Simulation summary

* YNi2Al2(100) slab (I4/mmm), 3.9 Å thick film: LDA work function 4.18 eV
* Ta2WSi2(101) slab (P4/mbm), 12.4 Å thick film: PBEsol work function 4.14 eV
* CaMgAuIn, (110)-oriented film, thickness: approx. 12 Å, indexing: ordered cell: HSE06 work function 3.84 eV
* Pd6Ge2Sb(10-10) slab (P-62m), 12.3 Å thick film: HSE03 work function 4.54 eV
* La2AgAs (Cmcm), (001) surface, 8.8 Å film: HSE06 work function 2.94 eV
* Nb6CP2 (C2/m), (110) surface, 12.7 Å film: HSEsol work function 3.68 eV
* Hf3Si2 (P4/mbm), (100) surface, 17.4 Å film: r²SCAN+SOC work function 3.86 eV
* Au2Sn3(10-11) slab (R-3c), 11.7 Å thick film: LDA work function 4.68 eV
* RhCu5(010) slab (C2/m), 3.6 Å thick film: PBEsol work function 4.96 eV
* BaMgAu(101) slab (P4/nmm), 7.9 Å thick film: r2SCAN work function 3.30 eV
* Mg3Au2In(101) slab (P4/mmm), 9.4 Å thick film: r2SCAN work function 3.89 eV
* Ca3Mg4Y2(11-20) slab (P-3m1), 11.0 Å thick film: r²SCAN+SOC work function 3.30 eV
* BaPtSi3(100) slab (I4mm), 6.6 Å thick film: r2SCAN work function 3.62 eV
* LiYCu2P2(10-10) slab (P-3m1), 13.6 Å thick film: optB88-vdW work function 4.48 eV
* Nb2W4Mo3(0001) slab (P-3m1), 8.2 Å thick film: SG4 work function 4.04 eV
* TiZnBi(100) slab (I4/mmm), 12.5 Å thick film: LDA work function 3.77 eV
* CaIrSn3 (I4mm), (100) surface, 4.7 Å film: r2SCAN work function 4.05 eV
* Ti2STe3 (Pm), 2D sheet, 2 layers thick: HSE06+D3(BJ) (remark: doubtful) work function 4.86 eV
* CaIrB (C2/m), (110) surface, 10.9 Å film: r²SCAN+SOC work function 3.67 eV
* ZrMnPt2(100) slab (I-4m2), 5.9 Å thick film: PBEsol work function 4.35 eV
* RhPt2(101) slab (I41/amd), 7.6 Å thick film: HSE06 work function 5.47 eV
* Hf6SnC (R-3), (11-20) surface, 8.5 Å film: r2SCAN work function 3.64 eV
* Au2Cu2SnSb(100) slab (I4mm), 8.3 Å thick film: PBEsol work function 4.57 eV
* RhAg8(110) slab (I4/mmm), 12.0 Å thick film: HSE12s work function 4.09 eV
* Ta5W2 (R-3m), (0001) surface, 13.0 Å film: r2SCAN work function 3.74 eV
* Ta3W2C5(010) slab (Immm), 6.6 Å thick film: PBEsol work function 3.85 eV
* ScTiP(001) slab (P4/nmm), 14.1 Å thick film: HSE06 work function 2.38 eV
* Mg2PdAu8 (C2/m), (001) surface, 18.6 Å film: HSE06 work function 4.60 eV
* Ti3Ir2CuGaAl2(010) slab (Amm2), 18.6 Å thick film: vdW-DF-C09 work function 4.17 eV
* Rh3Ga(111) slab (Pm-3m), 13.1 Å thick film: HSE12s work function 4.89 eV
* CaCuP2, (100)-oriented film, thickness: approx. 10 Å, indexing: ordered cell: HSE06 work function 3.88 eV
* Pt3Au (Pmmm), (110) surface, 9.1 Å film: r2SCAN work function 5.63 eV